compound  space group  system  functional  remark  formation energy E_f [eV]
Al5Co4Ti3  Pm, no. 6  neutral V_Al defect (site 2 of 5), 24-site supercell, all Δμ = 0 relative to the elemental phases  r²SCAN  -  1.93
gallium niobate (GaNbO4)  Pmc21, no. 26  neutral V_O defect (site 2 of 4), 24-site supercell, all Δμ = 0 relative to the elemental phases  GGA-PBE  doubtful: it includes the strain energy of another functional's geometry  5.51
1T-SnSe2  P-3m1  neutral Cu interstitial, 27-atom cell, Se-rich  SevenNet-0+D3(BJ) (machine-learned potential)  -  0.34
Na4K4AsPCl2  Pm, no. 6  neutral V_Na defect (next to 3 Cl and 1 P), 24-site supercell, all Δμ = 0 relative to the elemental phases  GGA-PBEsol  -  0.47
Al2Ga3As5  R3m, no. 160  neutral V_Ga defect (site 2 of 3), 40-site supercell, all Δμ = 0 relative to the elemental phases  SevenNet-l3i5 (machine-learned potential)  -  2.07
SnSi4C2Ge3  Cm, no. 8  neutral V_Si defect (site 3 of 4), 30-site supercell, all Δμ = 0 relative to the elemental phases  PET-MAD-S 1.6 (machine-learned potential)  -  2.75
In3Ni2  P-3m1, no. 164  neutral V_In defect (11-fold site), nickel-rich, 30 atoms/cell  DFT-LDA  doubtful  1.36
HfO2  P42/nmc  neutral O vacancy, 24-atom cell, Hf-rich  MACE-MPA-0 (machine-learned potential)  -  0.23
RuNiAl3  I4mm  neutral Ru-on-Ni antisite, 25-atom cell, from the pure elements  PET-OMat-S (machine-learned potential)  -  -0.27
Ge9Si  Cm, no. 8  neutral Si_i defect, silicon-rich, 30 atoms/cell  PBE+D3  doubtful: it includes the strain energy of another functional's geometry  3.72
Sb2SeTe2  P1  neutral Te vacancy (site 1 of 4), 30-atom cell, from the pure elements  GGA-PBE  -  1.21
SrBa3Si8  R32, no. 155  neutral Ba_i defect, 24-site supercell, all Δμ = 0 relative to the elemental phases  GGA-PBEsol  -  3.52
Ga6InAlN8  P-42m  neutral N vacancy (next to 1 Al and 3 Ga), 32-atom cell, from the pure elements  PET-OMat-S (machine-learned potential)  -  3.12
HfSeTe  -  neutral Te_Se defect in a sheet, biaxial strain ε_∥ = +4.8%, cell size 36 atoms, pure-element references  PET-MAD-S 1.6 (machine-learned potential)  -  0.63
In2GaAlO6  P-6m2  neutral Al interstitial, 30-atom cell, from the pure elements  GGA-PBE  -  1.39
cubic perovskite MoBaO3  -  neutral V_Ba defect, 35-site supercell, all Δμ = 0 relative to the elemental phases  GGA-PBEsol  -  3.45
MgZnO2  P3m1  neutral Mg-on-Zn antisite, 36-atom cell, from the pure elements  revTPSS  doubtful: it includes the strain energy of another functional's geometry  -2.60
InAlN2  P3m1  neutral N vacancy (site 1 of 8), 48-atom cell, from the pure elements  GGA-PBE  -  4.38
Al2NP  R3m, no. 160  neutral Al_i defect, 28-site supercell, all Δμ = 0 relative to the elemental phases  PBEsol+D3(BJ)  doubtful: it includes the strain energy of another functional's geometry  1.53
SnZnCTe  R3m, no. 160  neutral Te_Zn defect, 28-site supercell, all Δμ = 0 relative to the elemental phases  GGA-PBEsol  -  2.73
Zr4HfN5  R-3m, no. 166  neutral V_Zr defect (site 1 of 2), 30-site supercell, all Δμ = 0 relative to the elemental phases  GGA-PBE  -  3.04
TiZr2HfO8  Cm, no. 8  neutral V_O defect (site 7 of 8), 36-site supercell, all Δμ = 0 relative to the elemental phases  r²SCAN  -  6.37
Ga6P3Sb2As  P1, no. 1  neutral As_Sb defect, 48-site supercell, all Δμ = 0 relative to the elemental phases  GGA-PBE  doubtful: it relaxed to a cell whose proportions differ from the given one's by over 8%  -0.59
Ga3AlN2P2  P3m1  neutral N vacancy (next to 4 Ga), 32-atom cell, from the pure elements  DFT-LDA  doubtful: it includes the strain energy of another functional's geometry  2.59